anatase TiO2 supercell of 8 formula units with 1 Ti replaced by Nd and 1 H added interstitially, relaxed to zero stress, lowest-energy configuration sampled, SG P1 by r2SCAN+rVV10 (remark: not checked against measurements) → shortest lattice constant 3.747 Å, middle lattice constant 3.748 Å, longest lattice constant 10.395 Å, volume per formula unit 36.47 Å³, largest displacement from an ideal site 0.93 Å
anatase TiO2 with 2 Ga for Ti and 1 O vacancy in 24 formula units, lowest arrangement found, stress-free, space group Pm by r2SCAN+rVV10 (remark: not checked against measurements) → shortest lattice constant 3.748 Å, middle lattice constant 3.795 Å, longest lattice constant 9.639 Å, volume per formula unit 34.28 Å³, largest displacement from an ideal site 1.52 Å
TiO2:Al,F (α-PbO2 structure, 1 Al_Ti and 1 F_O per cell of 8 f.u.), relaxed to zero stress, lowest-energy configuration sampled, SG P1 by r2SCAN+rVV10 (remark: not checked against measurements; the α-PbO2-type cell's phonons weren't tested) → shortest lattice constant 4.514 Å, middle lattice constant 4.873 Å, longest lattice constant 5.475 Å, volume per formula unit 30.10 Å³, largest displacement from an ideal site 0.14 Å
anatase TiO2 co-doped with 1 B and 1 Ta on Ti sites per 8 formula units, relaxed to zero stress, lowest-energy configuration sampled, SG P1 by r2SCAN+rVV10 (remark: not checked against measurements) → shortest lattice constant 3.788 Å, middle lattice constant 3.797 Å, longest lattice constant 9.489 Å, volume per formula unit 34.10 Å³, largest displacement from an ideal site 1.13 Å
PrAlO3 in the ilmenite (FeTiO3-type) structure, relaxed to zero stress, R-3 symmetry by r2SCAN+rVV10 (remark: not checked against measurements; the ilmenite-type cell's phonons weren't tested) → shortest lattice constant 5.286 Å, middle lattice constant 5.286 Å, longest lattice constant 15.048 Å, volume per formula unit 60.70 Å³, largest displacement from an ideal site 0.19 Å
CdHfO3 in the ilmenite (FeTiO3-type) structure, relaxed to zero stress, R-3 symmetry by r2SCAN+rVV10 (remark: not checked against measurements; the ilmenite-type cell's phonons weren't tested) → shortest lattice constant 5.507 Å, middle lattice constant 5.507 Å, longest lattice constant 14.847 Å, volume per formula unit 64.98 Å³, largest displacement from an ideal site 0.07 Å
anatase TiO2 co-doped with 3 Ga and 3 Ta on Ti sites per 8 formula units, space group P1, single quasi-random configuration, relaxed stress-free cell by r2SCAN+rVV10 (remark: not checked against measurements) → shortest lattice constant 3.756 Å, middle lattice constant 3.786 Å, longest lattice constant 10.275 Å, volume per formula unit 36.52 Å³, largest displacement from an ideal site 0.65 Å
anatase TiO2 with 1 Y for Ti and 1 Sb for Ti in 8 formula units, lowest arrangement found, stress-free, space group P1 by r2SCAN+rVV10 (remark: not checked against measurements) → shortest lattice constant 3.785 Å, middle lattice constant 3.840 Å, longest lattice constant 10.113 Å, volume per formula unit 36.76 Å³, largest displacement from an ideal site 0.59 Å